r2SCAN meta-GGA gives the point defect Te_Mg in MgTa2O6 (P4_2/mnm, No. 136) (site fraction 1/4) a lattice constant a of 4.757 Å, a lattice constant c of 9.400 Å, a mean distance from the doped site to its 6 nearest neighbours of 2.282 Å and a change in volume per atom of 3.721 %.
HSE06 hybrid DFT predicts that a Nb5Ru3(110) slab (P4/mmm, No. 123) (t_film = 9.0 Å) has a calculated band gap of 0.0 eV.
GGA-PBEsol gives the point defect As_S (next to 2 Cd and 2 Zn) in ordered Cd0.25Zn0.75S0.5Se0.5 (Amm2, No. 38) (25% As-doped) (remark: doubtful) a net spin moment of the cell of 0.127 μB and a largest spin moment on one atom of 0.033 μB.
GGA-PBEsol gives a (110) slab of MgZr2Pt (thickness ≈ 12 Å, Cd substituted for the outermost Mg) a density of states within about 0.2 eV of the Fermi level of 0.699 states/eV per atom.
GGA-PBEsol predicts that a neutral Al-on-Cu antisite in Rh3CuAl4 (Pmmm) (32-atom cell) has a density of states within about 0.4 eV of the Fermi level of 0.312 states/eV per atom.
r²SCAN+SOC predicts that ZrMoGe (Pnma, No. 62) has a volume of 17 Å³ per atom.
r²SCAN+SOC gives the point defect V_Sn^{×} (site 1 of 6) in ordered Sn0.6Ge0.4 (Cm, No. 8) (30 atoms per supercell) a density of states within about 0.4 eV of the Fermi level of 0.237 states/eV per atom.
MACE-MPA-0 (machine-learned potential) gives SrCaYO3 (C2/m, No. 12) a formation energy of -2.9 eV per atom.
HSE06 hybrid DFT gives a Ti5C4O(001) slab (Immm, No. 71) (t_film = 15.2 Å) (remark: doubtful: it includes the strain energy of another functional's geometry) a surface energy of 3.7 J/m².
PET-OMAD-S (machine-learned potential) gives the point defect V_Cu^{×} (13-fold site) in Au4Cu3 (I4/mmm, No. 139) (35-atom cell, Cu-rich growth conditions) a formation energy of 0.7 eV.
GGA-PBEsol gives a neutral Cu vacancy (site 2 of 2) in Cu6ZnGa (P-6m2) (24-atom cell) a density of states within about 0.4 eV of the Fermi level of 0.285 states/eV per atom.
r²SCAN+SOC predicts that P substituting for As in Nb2BAs (P63/mmc) (1 in 8) has a density of states within about 0.4 eV of the Fermi level of 0.279 states/eV per atom.
DFT-LDA gives the point defect V_Te^{×} (next to 4 Zn) in ordered Mg0.25Zn0.75Se0.25Te0.75 (Pmm2, No. 25) (supercell size: 32 atoms, reference: pure elements) (remark: doubtful: it includes the strain energy of another functional's geometry) a formation energy of 3.5 eV.
HLE16 gives the point defect Sb_Te in Ba2OTe (P4/nmm, No. 129) (25% Sb-doped) a net spin moment of the cell of 1 μB and a largest spin moment on one atom of 0.344 μB.
optB88-vdW predicts that ordered Hg0.2Zn0.8Se0.2S0.6Te0.2 (Pm, No. 6) (remark: doubtful: it includes the strain energy of another functional's geometry) has a formation energy of -0.7 eV per atom.
HISS predicts that the point defect Ga_Al (next to 1 As and 3 Sb) in ordered AlP0.25As0.25Sb0.5 (P3m1, No. 156) (site fraction 1/36) has a calculated widest gap near the Fermi level of 1.367 eV and a calculated gap between filled and empty levels of 1.367 eV.
SevenNet-l3i5 (machine-learned potential) gives Ga2Al6N6AsP (Cm, No. 8) a longitudinal speed of sound in a polycrystal of 7.000 km/s, a transverse speed of sound in a polycrystal of 3.653 km/s and an elastic Debye temperature of 516.2 K.
r²SCAN+rVV10 gives Bi substituting for Mo (next to 4 S and 2 Se) in Ta2Mo3S5Se5 (P1) (1 in 6) a lattice constant a of 3.378 Å, a lattice constant b of 6.587 Å, a lattice constant c of 14.72 Å, a mean distance from the doped site to its 6 nearest neighbours of 2.722 Å and a change in volume per atom of 4.479 %.
GGA-PBEsol gives LaInZnTe3 (P2_1/m, No. 11) a lowest optical phonon at the zone centre (negative if imaginary) of 28.07 cm⁻¹.
GFN1-xTB (tight binding) gives Si6Ge5S (P3m1) (far pair) a calculated gap between filled and empty levels of 0.000 eV.
HSE06 hybrid DFT gives the (110) surface of Ba2EuReO6 (Fm-3m) (11.9 Å film) (remark: not the ground state) an ionization energy of 3.4 eV.
PET-OMAD-S (machine-learned potential) gives the (001) surface of InAlTe3 (P21/c) (11.1 Å film) a surface energy of 0.3 J/m².
MACE-MPA-0 (machine-learned potential) gives CdSn3Te4 (P4/mmm, No. 123) a formation energy of -0.3 eV per atom.
HSE06 hybrid DFT gives a neutral Ti vacancy (4-fold site) in Ti6GeSi2 (P31m) (54-atom cell, from the pure elements) (remark: doubtful: it includes the strain energy of another functional's geometry) a formation energy of 2.8 eV.